Computed values

At the DFT (r2SCAN) level, Al₄GeS₇ [Pmn2₁, no. 31] shows a mean atoms-in-molecules (AIM) basin volume for Al of 5.2 Å³, a mean atoms-in-molecules (AIM) basin volume for Ge of 26.1 Å³ and a mean atoms-in-molecules (AIM) basin volume for S of 33.7 Å³.
At the DFT (r2SCAN) level, LiCe(BH₄)₃Cl [I4̄3m, no. 217] shows a mean atoms-in-molecules (AIM) basin volume for Li of 3.6 Å³, a mean atoms-in-molecules (AIM) basin volume for Ce of 19.3 Å³, a mean atoms-in-molecules (AIM) basin volume for B of 4.0 Å³, a mean atoms-in-molecules (AIM) basin volume for H of 11.1 Å³ and a mean atoms-in-molecules (AIM) basin volume for Cl of 30.7 Å³.
At the DFT (r2SCAN) level, Ba₂O(OH)₂ [C2/m, no. 12] shows a mean atoms-in-molecules (AIM) basin volume for Ba of 25.3 Å³, a mean atoms-in-molecules (AIM) basin volume for O of 17.6 Å³ and a mean atoms-in-molecules (AIM) basin volume for H of 2.0 Å³.
According to DFT (r2SCAN), Pd4Pt3Cu [C2/m] has a mean atoms-in-molecules (AIM) basin volume for Pd of 14.3 Å³, a mean atoms-in-molecules (AIM) basin volume for Pt of 16.5 Å³ and a mean atoms-in-molecules (AIM) basin volume for Cu of 10.9 Å³.
At the DFT (r2SCAN) level, BaAuAl₆ [P4/mmm, no. 123] shows a mean atoms-in-molecules (AIM) basin volume for Ba of 25.9 Å³, a mean atoms-in-molecules (AIM) basin volume for Au of 38.0 Å³ and a mean atoms-in-molecules (AIM) basin volume for Al of 17.6 Å³.
According to r2SCAN+rVV10, CsScUS₅ [Cmcm, no. 63] has a mean atoms-in-molecules (AIM) basin volume for Cs of 34.9 Å³, a mean atoms-in-molecules (AIM) basin volume for Sc of 10.2 Å³, a mean atoms-in-molecules (AIM) basin volume for U of 18.4 Å³ and a mean atoms-in-molecules (AIM) basin volume for S of 28.3 Å³.
According to DFT (r2SCAN), Au₄Zn₃ [I4/mmm, no. 139] has a mean atoms-in-molecules (AIM) basin volume for Au of 19.6 Å³ and a mean atoms-in-molecules (AIM) basin volume for Zn of 11.8 Å³.
At the DFT (r2SCAN) level, Sc3PdAuIn3 [P-6] shows a mean atoms-in-molecules (AIM) basin volume for Sc of 11.7 Å³, a mean atoms-in-molecules (AIM) basin volume for Pd of 24.6 Å³, a mean atoms-in-molecules (AIM) basin volume for Au of 27.1 Å³ and a mean atoms-in-molecules (AIM) basin volume for In of 26.3 Å³.
At the DFT (r2SCAN) level, Na₃Pd₃In₂ [P6̄2m, no. 189] shows a mean atoms-in-molecules (AIM) basin volume for Na of 10.4 Å³, a mean atoms-in-molecules (AIM) basin volume for Pd of 29.1 Å³ and a mean atoms-in-molecules (AIM) basin volume for In of 19.8 Å³.
According to DFT (r2SCAN), LaYPd4Ga2 [P-6m2] has a mean atoms-in-molecules (AIM) basin volume for La of 21.9 Å³, a mean atoms-in-molecules (AIM) basin volume for Y of 15.1 Å³, a mean atoms-in-molecules (AIM) basin volume for Pd of 21.4 Å³ and a mean atoms-in-molecules (AIM) basin volume for Ga of 16.9 Å³.
According to DFT (r2SCAN), CoNiAs [Amm2, no. 38] has a mean atoms-in-molecules (AIM) basin volume for Co of 10.9 Å³, a mean atoms-in-molecules (AIM) basin volume for Ni of 10.7 Å³ and a mean atoms-in-molecules (AIM) basin volume for As of 15.0 Å³.
According to r2SCAN+U+rVV10, Ti3SBr7 [P3m1] has a mean atoms-in-molecules (AIM) basin volume for Ti of 10.3 Å³, a mean atoms-in-molecules (AIM) basin volume for S of 29.1 Å³ and a mean atoms-in-molecules (AIM) basin volume for Br of 33.3 Å³.
At the DFT (r2SCAN) level, La2AuZn7 [P-4m2] shows a mean atoms-in-molecules (AIM) basin volume for La of 23.0 Å³, a mean atoms-in-molecules (AIM) basin volume for Au of 25.1 Å³ and a mean atoms-in-molecules (AIM) basin volume for Zn of 17.9 Å³.
According to r2SCAN+rVV10, C₈H₂Cl₅N [P2₁/m, no. 11] has a mean atoms-in-molecules (AIM) basin volume for C of 8.9 Å³, a mean atoms-in-molecules (AIM) basin volume for H of 6.4 Å³, a mean atoms-in-molecules (AIM) basin volume for N of 15.6 Å³ and a mean atoms-in-molecules (AIM) basin volume for Cl of 29.5 Å³.
According to r2SCAN+U, FeSiF₆ [P1̄, no. 2] has a mean atoms-in-molecules (AIM) basin volume for Fe of 9.6 Å³, a mean atoms-in-molecules (AIM) basin volume for Si of 2.3 Å³ and a mean atoms-in-molecules (AIM) basin volume for F of 13.3 Å³.
According to r2SCAN+U+rVV10, MnUI₆ [P3̄1m, no. 162] has a mean atoms-in-molecules (AIM) basin volume for Mn of 13.5 Å³, a mean atoms-in-molecules (AIM) basin volume for U of 21.5 Å³ and a mean atoms-in-molecules (AIM) basin volume for I of 48.3 Å³.
According to DFT (r2SCAN), Pd6Au2Ga [P42/mnm] has a mean atoms-in-molecules (AIM) basin volume for Pd of 15.5 Å³, a mean atoms-in-molecules (AIM) basin volume for Au of 17.1 Å³ and a mean atoms-in-molecules (AIM) basin volume for Ga of 11.6 Å³.
According to DFT (r2SCAN), Sr₂Ag₃AuZn₄ [P4̄m2, no. 115] has a mean atoms-in-molecules (AIM) basin volume for Sr of 19.8 Å³, a mean atoms-in-molecules (AIM) basin volume for Ag of 25.3 Å³, a mean atoms-in-molecules (AIM) basin volume for Au of 27.2 Å³ and a mean atoms-in-molecules (AIM) basin volume for Zn of 18.3 Å³.
According to r2SCAN+rVV10, Cs₃Ce₂ScTe₆ [C2/m, no. 12] has a mean atoms-in-molecules (AIM) basin volume for Cs of 40.4 Å³, a mean atoms-in-molecules (AIM) basin volume for Ce of 23.1 Å³, a mean atoms-in-molecules (AIM) basin volume for Sc of 12.5 Å³ and a mean atoms-in-molecules (AIM) basin volume for Te of 49.8 Å³.
At the DFT (r2SCAN) level, La₃Sc₅O₁₂ [Ia3̄d, no. 230] shows a mean atoms-in-molecules (AIM) basin volume for La of 18.1 Å³, a mean atoms-in-molecules (AIM) basin volume for Sc of 9.4 Å³ and a mean atoms-in-molecules (AIM) basin volume for O of 15.3 Å³.
At the r2SCAN+rVV10 level, Tl2Hg3Te4 [C2/c] shows a mean atoms-in-molecules (AIM) basin volume for Tl of 31.1 Å³, a mean atoms-in-molecules (AIM) basin volume for Hg of 27.1 Å³ and a mean atoms-in-molecules (AIM) basin volume for Te of 36.6 Å³.
According to DFT (r2SCAN), Mg2ScTaO6 [R3] has a mean atoms-in-molecules (AIM) basin volume for Mg of 4.7 Å³, a mean atoms-in-molecules (AIM) basin volume for Sc of 8.4 Å³, a mean atoms-in-molecules (AIM) basin volume for Ta of 9.0 Å³ and a mean atoms-in-molecules (AIM) basin volume for O of 13.8 Å³.
At the DFT (r2SCAN) level, Ca2Cu4GeSi [P-3m1] shows a mean atoms-in-molecules (AIM) basin volume for Ca of 14.6 Å³, a mean atoms-in-molecules (AIM) basin volume for Cu of 17.6 Å³, a mean atoms-in-molecules (AIM) basin volume for Ge of 22.9 Å³ and a mean atoms-in-molecules (AIM) basin volume for Si of 22.2 Å³.
According to DFT (r2SCAN), Ca6MgAg5 [P2/m] has a mean atoms-in-molecules (AIM) basin volume for Ca of 15.6 Å³, a mean atoms-in-molecules (AIM) basin volume for Mg of 28.3 Å³ and a mean atoms-in-molecules (AIM) basin volume for Ag of 37.8 Å³.
According to DFT (r2SCAN), Mg₂MnNbN₄ [P2/m, no. 10] has a mean atoms-in-molecules (AIM) basin volume for Mg of 4.6 Å³, a mean atoms-in-molecules (AIM) basin volume for Mn of 8.0 Å³, a mean atoms-in-molecules (AIM) basin volume for Nb of 9.6 Å³ and a mean atoms-in-molecules (AIM) basin volume for N of 13.5 Å³.
According to r2SCAN+U, Cu₂NiSiO₅ [C2/m, no. 12] has a mean atoms-in-molecules (AIM) basin volume for Cu of 11.5 Å³, a mean atoms-in-molecules (AIM) basin volume for Ni of 9.2 Å³, a mean atoms-in-molecules (AIM) basin volume for Si of 2.9 Å³ and a mean atoms-in-molecules (AIM) basin volume for O of 13.2 Å³.
According to r2SCAN+rVV10, Hg₂GeSe [Pmn2₁, no. 31] has a mean atoms-in-molecules (AIM) basin volume for Hg of 26.3 Å³, a mean atoms-in-molecules (AIM) basin volume for Ge of 19.2 Å³ and a mean atoms-in-molecules (AIM) basin volume for Se of 27.8 Å³.
At the r2SCAN+U level, Ca3Fe5Sn3O16 [Pm] shows a mean atoms-in-molecules (AIM) basin volume for Ca of 10.9 Å³, a mean atoms-in-molecules (AIM) basin volume for Fe of 8.1 Å³, a mean atoms-in-molecules (AIM) basin volume for Sn of 10.1 Å³ and a mean atoms-in-molecules (AIM) basin volume for O of 13.0 Å³.
At the DFT (r2SCAN) level, Gd₂ThMg [P4/mmm, no. 123] shows a mean atoms-in-molecules (AIM) basin volume for Gd of 26.6 Å³, a mean atoms-in-molecules (AIM) basin volume for Th of 39.4 Å³ and a mean atoms-in-molecules (AIM) basin volume for Mg of 27.6 Å³.
At the r2SCAN+rVV10 level, K3Y2BiS6 [C2/m] shows a mean atoms-in-molecules (AIM) basin volume for K of 20.7 Å³, a mean atoms-in-molecules (AIM) basin volume for Y of 14.6 Å³, a mean atoms-in-molecules (AIM) basin volume for Bi of 21.9 Å³ and a mean atoms-in-molecules (AIM) basin volume for S of 33.0 Å³.
At the DFT (r2SCAN) level, YAu₂ [I4/mmm, no. 139] shows a mean atoms-in-molecules (AIM) basin volume for Y of 14.2 Å³ and a mean atoms-in-molecules (AIM) basin volume for Au of 24.2 Å³.
According to r2SCAN+rVV10, ScP2S6 [R3] has a mean atoms-in-molecules (AIM) basin volume for Sc of 10.3 Å³, a mean atoms-in-molecules (AIM) basin volume for P of 10.8 Å³ and a mean atoms-in-molecules (AIM) basin volume for S of 28.6 Å³.